Computed values

## Co₂NbSi₂ (#139)
HSE06 results
DOS within ~0.2 eV of E_F: 0.329 states/eV per atom

## NbCuSn (#194)
PET-OMAD-S (machine-learned potential) results
Voigt–Reuss–Hill shear modulus: 53.84 GPa
Hill Young's modulus E_H: 143.5 GPa
Poisson's ratio (Voigt–Reuss–Hill average): 0.333
longitudinal acoustic velocity (polycrystalline average): 4.833 km/s
shear sound speed (polycrystalline): 2.420 km/s
Debye temperature Θ_D from the average sound velocity: 317.0 K

## CuZnSn₂O₆ (#146)
r2SCAN results
highest spin magnetic moment among all atomic sites: 0.691 Bohr magnetons

## BaSr₂CaSe₄ (#65)
GW (G0W0@HSE06) results
computed E_gap: 3.52 eV

## In₃GaAl₂N₆ (#156), (0001)-plane biaxial strain: -2.4%
r2SCAN+D3(BJ)-ATM results
volume: 12.6 Å³/atom

## Ni₅PTe₂ (#139), at the lattice parameters of Ni₅AsTe₂
vdW-DF-cx results
DOS within ~0.2 eV of E_F: 0.704 states/eV per atom

## Ga₂ZnGeN₄ (#82)
PBEsol results
lowest optical phonon frequency at Γ (imaginary shown as negative): 174.8 cm^-1

## Ta₃ZrN₄ (#187), at the lattice parameters of Ta₃NbN₄
rev-vdW-DF2 results
computed E_gap: 0.00 eV

## Bi₃SbTe₆ (#8)
vdW-DF2 results
volume: 40.4 Å³/atom

## RuRh (#59)
PBEsol results
crystal density: 12.62 g cm⁻³
mean nearest-neighbour distance: 2.638 Å
lattice parameter along the a axis: 2.666 Å
b-axis length: 3.769 Å
unit-cell edge length c: 5.342 Å
average nearest-neighbor distance at the 12-coordinate Rh site: 2.673 Å

## HfZr₂VN₄ (#47), at the lattice parameters of HfZr₂TiN₄
PBEsol results
mean nearest-neighbour distance: 2.213 Å
average nearest-neighbor distance at the 6-coordinate V site: 2.222 Å

## Hf4NiSi (I422)
MACE-MPA-0 (machine-learned potential) results
Voigt–Reuss–Hill shear modulus: 57.53 GPa
Hill Young's modulus E_H: 151.8 GPa
elastic constant C11: 212.7 GPa
elastic constant C12: 114.8 GPa
elastic constant C13: 101.7 GPa
elastic constant C33: 199.8 GPa